Simulation summary

PET-MAD-S 1.6 (machine-learned potential) predicts that Ga$_{3}$NPAs (P3m1) has a formation energy of -0.26 eV per atom.
rev-vdW-DF2 predicts that NbCuCoAg (Pmmm) (remark: doubtful: it includes the strain energy of another functional's geometry) has a formation energy of 0.23 eV per atom.
revPBE predicts that BC$_{2}$N (Pmm2) (remark: doubtful: it includes the strain energy of another functional's geometry) has a formation energy of -0.10 eV per atom.
TPSS predicts that W$_{2}$SeO$_{9}$ (P4/mmm) (remark: doubtful: it includes the strain energy of another functional's geometry) has a formation energy of -1.30 eV per atom.
MS2 predicts that Ge$_{11}$Sn (Cm) (remark: doubtful: it includes the strain energy of another functional's geometry) has a formation energy of 0.03 eV per atom.
MACE-MPA-0 (machine-learned potential) predicts that La2CuP2Se (P-6m2) has a formation energy of -1.01 eV per atom.
GGA-PBEsol predicts that L21 CrCo$_{2}$Al has a formation energy of -0.20 eV per atom.
PBE+D3(BJ) predicts that CuInSn (I4mm) has a formation energy of 0.09 eV per atom.
PBE+D3(BJ) predicts that RbBiSe2 (R-3m) (remark: doubtful: it includes the strain energy of another functional's geometry) has a formation energy of -0.80 eV per atom.
LDA gives HfScW2Mo2 (Imm2) (remark: doubtful: it includes the strain energy of another functional's geometry) a formation energy of -0.07 eV per atom.
LDA gives HfCo$_{3}$ (R$\bar{3}$m) (remark: doubtful: it includes the strain energy of another functional's geometry) a formation energy of -0.24 eV per atom.
LDA gives NiSnNb$_{2}$O$_{8}$ (C2/m) a formation energy of -2.21 eV per atom.
PET-OMat-S (machine-learned potential) gives TiNbMoN3 (Imm2) a formation energy of -0.98 eV per atom.
GGA-PBEsol predicts that WSiC2 (P3m1) has a formation energy of 0.30 eV per atom.
r²SCAN predicts that Sr$_{2}$PbZrO$_{6}$ (Fm$\bar{3}$m) has a formation energy of -2.74 eV per atom.
PBE+D3(BJ) gives MoSeTe (R3m) a formation energy of -0.46 eV per atom.
rev-vdW-DF2 predicts that Pb4SSe3 (Pmm2) has a formation energy of -0.59 eV per atom.
GGA-PBEsol predicts that Si$_{2}$CGe (P3m1) has a formation energy of 0.38 eV per atom.
GGA-PBEsol predicts that ordered CuGa$_{0.25}$Al$_{1.75}$ (R3m) has a formation energy of -0.17 eV per atom.
MACE-MPA-0 (machine-learned potential) predicts that Ca$_{4}$AlGa$_{3}$Si$_{4}$H$_{4}$ (P3m1) has a formation energy of -0.42 eV per atom.
GGA-PBE predicts that NiFe (Pm$\bar{3}$m) has a formation energy of 0.08 eV per atom.
PBE+D3(BJ) predicts that In$_{2}$S$_{2}$Se (P$\bar{3}$m1) has a formation energy of -0.35 eV per atom.
GGA-PBE predicts that ordered In$_{0.5}$Ga$_{0.5}$ (R$\bar{3}$m) has a formation energy of 0.04 eV per atom.
PET-OMat-S (machine-learned potential) predicts that Heusler VCo$_{2}$Si has a formation energy of -0.43 eV per atom.
GGA-PBE gives Co$_{2}$PbSb (Amm2) a formation energy of 0.23 eV per atom.
GGA-PBE gives lithium gallate (LiGaO$_{2}$) (P3m1) a formation energy of -1.85 eV per atom.
PW91 gives NiPd (R-3m) (remark: doubtful: it includes the strain energy of another functional's geometry) a formation energy of 0.11 eV per atom.
PET-MAD-S 1.6+D3(BJ) (machine-learned potential) gives SnS2 (Fd-3m) a formation energy of -0.60 eV per atom. As measured, SnS2 (P-3m1) has a formation enthalpy of -153.55 kJ/mol, or -0.53049 eV/atom (298 K).
GGA-PBE predicts that MgZnSc$_{4}$O$_{8}$ (F$\bar{4}$3m) (remark: doubtful: it includes the strain energy of another functional's geometry) has a formation energy of -3.09 eV per atom.
GGA-PBE gives ordered KCl$_{0.5}$Br$_{0.5}$ (P4/mmm) a formation energy of -1.83 eV per atom.
GGA-PBE gives ZrMnAl (Amm2) a formation energy of -0.35 eV per atom.
GGA-PBEsol predicts that PtNi$_{3}$GeSi$_{3}$ (Pm) has a formation energy of -0.56 eV per atom.